First-principles data

Compound  Space group  System  Method  Remark  Result  lab value
Be2Sn2As3P  C2  (111) surface  r²SCAN  may be polar  γ_surf 0.90 J m⁻²  -
tetragonal AgIn5La (001) surface  P4/mmm, no. 123  -  r2SCAN+rVV10  -  γ_surf 0.92 J m⁻²  -
tetragonal Ir5La8Ni  I-4, no. 82  -  the Boltzmann equation for a metal (on r2SCAN's electron-phonon coupling, with PBEsol's spin-orbit correction)  -  electronic mean free path ℓ at T = 300 K from r²SCAN, with any spin–orbit coupling correction included 3.4 nm; intrinsic (phonon-limited) resistivity ρ_e-ph at T = 300 K (r²SCAN plus SOC correction, if any) 101.68 μΩ·cm; ρ(300 K) for 8 nm × 8 nm wire (r2SCAN, SOC-corrected where applicable) 134.0 μΩ·cm; Drude relaxation time at 300 K (r2SCAN, with any spin-orbit correction) 8.1 fs; electrical resistivity anisotropy ratio (max/min) 1.10; phonon-limited resistivity along the most conductive direction at 300 K 98.67 μΩ·cm  -
stannite Ag2S4SiZn  -  -  HSE06  -  theoretical energy band gap 2.35 eV  Ag2S4SiZn (monoclinic, Pc): band gap = 3.28 eV (direct)
orthorhombic Al4CO4  Cmc21, no. 36  -  r²SCAN  -  lattice thermal conductivity along the most conductive direction at 300 K (BTE, r2SCAN) 59.76 W/(m·K)  -
tetragonal AgCuIn2Se4 (110) surface  I-4, no. 82  -  r2SCAN+rVV10  -  γ_surf 0.50 J m⁻²  -
layered Li2O7Ti3  -  -  HSE06  -  volume 10.8 Å^3/atom  -
orthorhombic BCsLi2S3  Pnma, no. 62  -  HSE06+D3  -  highest zone-centre vibrational wavenumber from HSE06, excluding the LO shift 913 cm⁻¹; absolute Raman efficiency of the dominant line above 50 cm⁻¹ at the HSE06 level 182.1 10⁻⁹ per cm and steradian; HSE06 area fraction of the strongest peak in the Raman spectrum 28 %; total Raman scattering efficiency above 50 cm⁻¹ (HSE06, LO modes excluded) 648.1 10⁻⁹ per cm and steradian  -
Y3As2S  Immm  -  Meep, on r2SCAN+rVV10  -  wire grid polarizer contrast ratio at 193 nm 25.5 dB; WGP transmittance at 193 nm 28 %  -
rhombohedral B6CdHfO18Sr6  R-3, no. 148  -  r2SCANh  -  magnetic moment per atom 0.00 μB/atom  -
YAlCO  P63mc  -  a calculation of effective masses (r2SCAN on HSE06's structure, without spin-orbit coupling)  -  electron DOS mass 1.49 mₑ; hole density-of-states effective mass 1.87 mₑ; avg. m_h* 0.97 mₑ; closest approach in energy of the next band to the lowest conduction band in the vicinity of the CBM 0.18 eV; lightest principal electron mass 0.38 mₑ; heaviest principal electron mass 1.55 mₑ  -
Y2Ge2O7  P43212  -  r²SCAN  without LO-TO splitting  maximum zone-center phonon frequency (no LO-TO splitting) 887 cm⁻¹  -
Y5Se4S  I4/mmm  -  phonons alone in r2SCAN, at 300 K  -  electronic mean free path ℓ at T = 300 K from r²SCAN, with any spin–orbit coupling correction included 2.9 nm; intrinsic (phonon-limited) resistivity ρ at 300 K 50.15 μΩ·cm  -
Heusler GeMnNi2 (211) surface  -  -  r²SCAN  -  γ_surf 1.64 J m⁻²  -
monoclinic Bi3SbTe2 (22-1) surface  C2/c, no. 15  -  r2SCAN+rVV10  -  electron work function 4.21 eV  -
orthorhombic AsCuNa2 (110) surface  Cmcm, no. 63  -  r²SCAN  -  γ_surf 0.49 J m⁻²  -
orthorhombic N2SiZn  Pna21, no. 33  -  harmonic phonons in HSE06 (as a correction to r2SCAN's)  -  HSE06 mean phonon frequency ⟨ω⟩ 504.6 cm⁻¹; zero-point vibrational energy calculated with HSE06 93.8 meV atom⁻¹; minimum phonon frequency over cell-doubling q-points from HSE06 (negative values denote imaginary frequencies) 119 cm⁻¹; maximum phonon frequency (HSE06) 1030 cm⁻¹  -
cubic BC4CuN4 (110) surface  P-43m, no. 215  -  r²SCAN  -  γ_surf 0.29 J m⁻²  -
La3Sn4  Cmcm  -  r²SCAN  -  elastic shear modulus 33 GPa; tensile modulus 83 GPa  -
Sc3Co2Ga9  Immm  -  r²SCAN  -  ρ 6.63 g/cc; energy above the convex hull of competing phases 32 meV atom⁻¹; E_coh per atom 3.85 eV/atom; total density of states (TDOS) at E_F 0.19 per eV per atom  -
Mg4SiS6  Cc  -  r²SCAN  -  volume 21.6 Å^3/atom  -
tetragonal Ga2SeSi  I-42d, no. 122  -  r²SCAN  -  κ_lat along the a axis at 300 K from the phonon Boltzmann equation in r2SCAN 11.78 W/(m·K); b-axis κ_l at T = 300 K obtained by solving the BTE with the r²SCAN functional 11.78 W/(m·K); lattice thermal conductivity κ_L in the c direction at 300 K from the phonon BTE with the r2SCAN functional 10.69 W/(m·K); mean free path above which phonons carry half of the heat at 300 K (Boltzmann transport, r²SCAN) 114.3 nm; κ_L (avg., isotopically pure, 300 K, r2SCAN-BTE) 11.69 W/(m·K); four-phonon contribution to the total scattering rate of heat-carrying phonons at 300 K (BTE, r2SCAN) 9.4 %  -
orthorhombic AuGeTe  Pmn21, no. 31  -  r²SCAN  -  volume 26.8 Å^3/atom  -
zinc-blende BePo  F-43m, no. 216  -  Boltzmann equation in the hybrid HSE06  -  off-diagonal fraction κ_OD/κ_L at 300 K from phonon Boltzmann transport at the HSE06 level 0.22 %; max-to-min anisotropy ratio of the phonon thermal conductivity at 300 K from HSE06 BTE calculations 1.00; HSE06 Boltzmann-transport lattice thermal conductivity κ_l along the poorest-conducting direction at 300 K 57.27 W/(m·K); avg. phonon linewidth/frequency (300 K, BTE, HSE06) 0.51 %; directionally averaged HSE06 κ_L at 300 K 57.3 W/(m·K)  -